{"formula": "CrV2WN4", "sg": "P-6m2", "xc": "r²SCAN", "density of states within about 0.4 eV of the Fermi energy [states/eV per atom]": 0.514}
{"formula": "tetragonal Al₂FeMnRh₄", "sg": "P4/mmm", "case": "rhodium-site silver (Ag_Rh), substituted fraction x = 1/16", "xc": "LDA", "density of states within about 0.4 eV of the Fermi energy [states/eV per atom]": 0.656, "near-EF spin polarization [%]": -28.38, "net spin magnetization integrated over the cell [μ_B]": 33.7, "maximum site-projected spin moment [μ_B]": 3.505}
{"formula": "monoclinic Ga₄InP₂Sb₃", "sg": "Cm", "xc": "HSEsol", "density of states within about 0.4 eV of the Fermi energy [states/eV per atom]": 0.011}
{"formula": "tetragonal AgMoNb₂Ru₄", "sg": "P4/mmm", "xc": "HSE", "density of states within about 0.4 eV of the Fermi energy [states/eV per atom]": 0.554}
{"formula": "cubic AuIr₂Te₄", "sg": "Fd3̄m", "xc": "HSE", "density of states within about 0.4 eV of the Fermi energy [states/eV per atom]": 0.313}
{"formula": "Nb3Te4", "sg": "P63/m", "case": "Mg substituting for Nb, 1 in 18", "xc": "r2SCAN+SOC", "density of states within about 0.4 eV of the Fermi energy [states/eV per atom]": 0.374}
{"formula": "A15 Ti3Ir", "sg": "Pm-3n", "case": "Zn substituting for Ir, 1 in 8", "xc": "r²SCAN", "density of states within about 0.4 eV of the Fermi energy [states/eV per atom]": 1.231}
{"formula": "hexagonal As₂MoSc₆", "sg": "P6̄2m", "case": "scandium-site manganese (Mn_Sc) (12-fold site), substituted fraction x = 1/18", "xc": "HSE", "density of states within about 0.4 eV of the Fermi energy [states/eV per atom]": 0.361, "near-EF spin polarization [%]": -4.93, "net spin magnetization integrated over the cell [μ_B]": 4.587, "maximum site-projected spin moment [μ_B]": 4.347}